First-principles data

r2SCAN+rVV10 gives ArCr2CCl2 in P-3m1 a volume of 17 Å^3/atom.

r2SCAN meta-GGA gives In1 Sr2 Tl1 in Fm-3m, no. 225 a crystallographic density D_x of 6.05 g/cm³, a signed distance to the hull of all other phases (positive above) of 5 meV/atom, an atomisation energy per atom of 2.55 eV/atom and a Fermi-level density of states of 0.14 per eV per atom.